Simulation summary

With DFT-PBEsol, we obtain for NiCo<sub>3</sub>V<sub>2</sub> [Cmmm, #65] a formation energy from the elements of -0.19 eV atom⁻¹. With r2SCAN+D3(BJ), we obtain for Sb<sub>4</sub>Se<sub>3</sub> [R-3m, #166] (+2% strain along [1-100], no Poisson relaxation) an avg. NN distance r<sub>NN</sub> of 2.857 Å, a shortest Se–neighbor distance in the first coordination shell of 2.815 Å and a d<sub>max</sub> from Se to its first coordination shell of 3.013 Å. Calculations on Ga<sub>2</sub>LaSr [Amm2, #38] with DFT-PBEsol yield a bulk modulus of 40 GPa. Calculations on HfPd2P2 [P-3m1] with r2SCAN+rVV10 yield a near-Fermi-level density of states (DOS, window half-width ≈ 0.2 eV) of 0.589 states/eV per atom. Calculations on Sb<sub>4</sub>GaNAs<sub>4</sub> [I-4, #82] with MACE-MPA-0 (machine-learned potential) (remark: doubtful: it relaxed to a cell whose proportions differ from the given one's by over 8%; without LO-TO splitting) yield an ω<sub>max</sub>(Γ) of 309 cm-1. Calculations on NaMoTl2F6 [Fm-3m] with DFT-HSE06 (remark: without LO-TO splitting) yield an ω<sub>max</sub>(Γ) of 525 cm-1. With MS-PBEl, we obtain for Ge<sub>5</sub>Si<sub>3</sub>C<sub>6</sub> [Cm, #8] a near-Fermi-level density of states (DOS, window half-width ≈ 0.4 eV) of 0.098 states/eV per atom. With SevenNet-l3i5 (machine-learned potential), we obtain for Er<sub>2</sub>AsO<sub>2</sub> [I4/mmm, #139] a modulus of rigidity (Hill average) of 27.13 GPa, a Young's modulus (Voigt–Reuss–Hill average) of 72.56 GPa, a C<sub>11</sub> of 153.1 GPa, a C<sub>12</sub> of 86.01 GPa, a C<sub>13</sub> of 27.32 GPa and a C<sub>33</sub> of 110.6 GPa. Calculations on Zn<sub>2</sub>CaSrCl<sub>8</sub> [I-4, #82] with DFT-r2SCAN yield a maximum phonon frequency at Γ (simulation cell) of 289.6 cm-1 and a mixing enthalpy with respect to I41/a SrZnCl<sub>4</sub> and I41/a CaZnCl<sub>4</sub> of 2.951 meV/atom. Calculations on gamma-PbCsI<sub>3</sub> ((001)-plane biaxial strain: +0.5%) with DFT-r2SCAN yield a lowest zone-center optical phonon frequency (negative if imaginary) of 16.55 cm-1. With rVV10, we obtain for In2GeSb2Te7 [P-3m1] a bulk modulus of 35 GPa. Calculations on CdLaMg<sub>4</sub> [P4/mmm, #123] with MACE-MPA-0 (machine-learned potential) yield a C<sub>44</sub> of 29.82 GPa and a ν (Hill average) of 0.322. Experimentally, TiPbO3 (macedonite, tetragonal, P4mm) has a density of 7.82 g/cm³ (natural mineral). With DFT-r2SCAN, we obtain for TiPbO<sub>3</sub> [P2<sub>1</sub>/m, #11] a cell length a of 6.200 Å, a b of 3.840 Å, a c of 6.677 Å, a crystal density of 6.589 g/cm³, an avg. NN distance r<sub>NN</sub> of 1.915 Å and a ∠(a, c) of the conventional cell of 106.1 deg. Calculations on Ga<sub>2</sub>AgNaTe<sub>4</sub> [I-4, #82] ((001)-plane biaxial strain: -2.25%) with WC yield a volume per atom of 31.4 Å³ per atom. With DFT (LDA), we obtain for Sr2AuO2Br [R-3m] (remark: doubtful: it includes the strain energy of another functional's geometry) a formation energy from the elements of -2.27 eV atom⁻¹. Calculations on Mg<sub>3</sub>LiRbO<sub>4</sub> [Cm, #8] with DFT (LDA) yield a theoretical E<sub>g</sub>^dir of 3.464 eV. Calculations on Au<sub>2</sub>Y [I4/mmm, #139] with DFT-PBEsol (remark: without LO-TO splitting) yield an ω<sub>max</sub>(Γ) of 173 cm-1. With DFT-HSE06, we obtain for Li<sub>2</sub>KSb [R3m, #160] (remark: doubtful) a direction-averaged hole mass m<sub>h</sub> (harmonic mean) of 0.402 m₀. Calculations on RuNiCuAl2 [I4mm] (+2.4% uniaxial strain along [110]) with SevenNet-l3i5 (machine-learned potential) yield a volume per atom of 12.8 Å³ per atom. Calculations on AsScSeTe2 [R-3m] with rVV10 (remark: doubtful: the gap is so narrow that the bands may be inverted) yield a direction-averaged hole mass m<sub>h</sub> (harmonic mean) of 0.140 m₀. With DFT-HSE06, we obtain for Ba2SrW2O9 [R-3m] (+1.12% shear strain between [1-100] and [0001]) a theoretical electronic band gap of 4.12 eV. Calculations on Ti<sub>4</sub>N<sub>3</sub> [Cmmm, #65] (-2.25% uniaxial deformation along [010]) with DFT-r2SCAN yield a near-Fermi-level density of states (DOS, window half-width ≈ 0.2 eV) of 0.484 states/eV per atom, an E(ε) − E(0) of 5.149 meV/atom and a tension-positive uniaxial stress of -7.093 GPa. Calculations on GeSn6C [P3m1] (+1.2% biaxial strain in the (0001) plane) with DFT-r2SCAN yield a near-Fermi-level density of states (DOS, window half-width ≈ 0.2 eV) of 0.294 states/eV per atom, an E(ε) − E(0) of 2.447 meV/atom and an average in-plane stress (σ<sub>xx</sub> + σ<sub>yy</sub>)/2 (tensile > 0) of 1.150 GPa. With mBEEF, we obtain for Cu<sub>3</sub>Ga [Pm-3m, #221] a near-Fermi-level density of states (DOS, window half-width ≈ 0.2 eV) of 0.278 states/eV per atom and a mean magnitude of the group velocity on the Fermi surface of 11.38 10⁵ m/s.